DFT results

MoSeTe, sheet | HSE06 (remark: doubtful) | E<sub>vac</sub> − E<sub>VBM</sub>: 5.9 eV
titanium(IV) selenide, freestanding sheet, bilayer, parallel stacking, Se over Ti | PBE+D3(BJ) (remark: doubtful) | E<sub>vac</sub> − E<sub>VBM</sub>: 6.0 eV
BiSbSeTe<sub>2</sub>, freestanding sheet | PBEsol+D3 (remark: doubtful) | E<sub>vac</sub> − E<sub>VBM</sub>: 5.2 eV
molybdenum(IV) sulfide, freestanding sheet, 2L, θ = 180°, S atop S | LAK | E<sub>vac</sub> − E<sub>VBM</sub>: 5.9 eV
germanium carbide, freestanding sheet, bilayer, parallel stacking, C over Ge | rev-vdW-DF2 (remark: doubtful) | E<sub>vac</sub> − E<sub>VBM</sub>: 4.7 eV
GaTe, sheet, two layers, parallel, Te over a hollow | PBE0@PBE (remark: doubtful) | E<sub>vac</sub> − E<sub>VBM</sub>: 5.4 eV
WSTe, sheet, two layers, turned 180°, S over Te | HSE06 (remark: doubtful) | E<sub>vac</sub> − E<sub>VBM</sub>: 3.4 eV
WTe2, sheet, two layers, parallel, Te over W | HSE06 (remark: doubtful: the step to a band edge, which was taken from another method's bands, may not hold here) | E<sub>vac</sub> − E<sub>VBM</sub>: 5.0 eV
bismuth(III) telluride, freestanding sheet, 2L, θ = 180°, Te atop Te | RPBE+D3 | E<sub>vac</sub> − E<sub>VBM</sub>: 4.3 eV
MoTe2, sheet, two layers, turned 180°, Te over a hollow | HSE06 | E<sub>vac</sub> − E<sub>VBM</sub>: 5.2 eV
zirconium(IV) sulfide, freestanding sheet, bilayer, parallel stacking, S over Zr | PBE | E<sub>vac</sub> − E<sub>VBM</sub>: 6.3 eV
ordered In<sub>0.5</sub>Ga<sub>0.5</sub>S, freestanding sheet, bilayer, 180° twist, S above a hollow site | rev-vdW-DF2 (remark: doubtful) | E<sub>vac</sub> − E<sub>VBM</sub>: 6.5 eV